Calculated properties

Within rVV10, monoclinic C$_8$H$_{18}$P$_2$O$_4$ (C2/m) (remark: doubtful) is found to have a CBM effective mass of 3.11 m_0.
Within AM05, tetragonal Na$_2$ZnSiSe$_4$ (I$\bar{4}$) (at a pressure of 2 GPa) is found to have a CBM effective mass of 0.22 m_0.
triclinic C$_{10}$H$_8$Cl$_2$CuI$_2$N$_2$ (P$\bar{1}$) (+1.5% [100] uniaxial strain) was studied in HSEsol (remark: doubtful), where its CBM effective mass equals 2.90 m_0.
orthorhombic perovskite KNbO$_3$ (at a pressure of 7.5 GPa) was studied in HSE06, where its CBM effective mass equals 0.45 m_0.
scheelite-type CaMoO$_4$ (+6.75% [110]/[001] shear strain) was studied in WC, where its CBM effective mass equals 2.82 m_0.
Within PBEsol+D3, BaSr2CaS4 (Cmmm) (-3% biaxial strain in the (001) plane, other dimensions held) (remark: doubtful) is found to have a CBM effective mass of 0.36 m_0.
Within mBJ, tetragonal MgZn$_2$WN$_4$ (I$\bar{4}$2m) is found to have a CBM effective mass of 0.82 m_0.
C18H8N4O2 (C2/m) was studied in LDA (remark: doubtful), where its CBM effective mass equals 1.20 m_0.
orthorhombic In$_3$NbO$_7$ (C222$_1$) was studied in PBEsol, where its CBM effective mass equals 0.25 m_0.
cubic CsGaCl$_3$ (Fm$\bar{3}$m) was studied in PBEsol, where its CBM effective mass equals 0.31 m_0.
C10H18Br2N4S2Sn (P-1) (+2.4% uniaxial strain along [010], other dimensions held) was studied in rVV10 (remark: doubtful: the cells may differ in a second way, such as a distortion that only some of them made, so their differences needn't come from the stated change), where its CBM effective mass equals 3.54 m_0.
Within r2SCAN, rhombohedral GaInO$_3$ (R3m) is found to have a CBM effective mass of 0.16 m_0.